Simulation summary

hybrid DFT (HSE06) predicts that a Fe–H defect pair (Fe_Ga–Hᵢ) in wurtzite GaN (charge 0, spin 2, about Cs symmetry, nucleus: Ga with 4 N at 1.93 to 1.95 Å, 3.24 Å from the atom with the most spin, mean of 2 alike) (remark: the isotropic part lacks core polarization) has a smallest-magnitude principal value of the ⁶⁹Ga hyperfine tensor of 11.9 MHz, an intermediate-magnitude principal value of the ⁶⁹Ga hyperfine tensor of 12.6 MHz and a largest-magnitude principal value of the ⁶⁹Ga hyperfine tensor of 15.9 MHz.
hybrid DFT (HSE06) predicts that a N–Si defect pair (N_O–Si_Ga) in ZnGaInO₄ (space group P2/m, #10) (Ga and Zn ordered in rows, charge +1, spin 1/2, on the O site with 2 Ga and 2 Zn at a mean 2.03 Å, about C1 symmetry, nucleus: Ga with 4 O at 1.86 to 2.15 Å and 1 N at 1.99 Å, 1.99 Å from the atom with the most spin) (remark: the isotropic part lacks core polarization) has a smallest-magnitude principal value of the ⁶⁹Ga hyperfine tensor of -98.5 MHz, an intermediate-magnitude principal value of the ⁶⁹Ga hyperfine tensor of -100 MHz and a largest-magnitude principal value of the ⁶⁹Ga hyperfine tensor of -104 MHz.
hybrid DFT (HSE06) gives a C substitutional on O in monoclinic Ga₂O₃ (charge +1, spin 1/2, on the O site with 3 Ga at a mean 1.87 Å, about Cs symmetry, nucleus: Ga with 3 O at 1.83 to 1.91 Å and 1 C at 1.97 Å, 1.97 Å from the atom with the most spin, mean of 2 alike) (remark: this charge is never the stable one; the isotropic part lacks core polarization) a smallest-magnitude principal value of the ⁶⁹Ga hyperfine tensor of 11.3 MHz, an intermediate-magnitude principal value of the ⁶⁹Ga hyperfine tensor of -18.6 MHz and a largest-magnitude principal value of the ⁶⁹Ga hyperfine tensor of -22.1 MHz.
hybrid DFT (HSE06) predicts that a vacancy of Ga in zinc-blende GaAs (space group F-43m) (charge -1, spin 1, about C3v symmetry, nucleus: Ga with 4 As at 2.44 to 2.47 Å, 2.44 Å from the atom with the most spin, mean of 3 alike) (remark: probably depends on the cell's size; the isotropic part lacks core polarization) has a smallest-magnitude principal value of the ⁶⁹Ga hyperfine tensor of -19.0 MHz, an intermediate-magnitude principal value of the ⁶⁹Ga hyperfine tensor of -22.4 MHz and a largest-magnitude principal value of the ⁶⁹Ga hyperfine tensor of -23.7 MHz.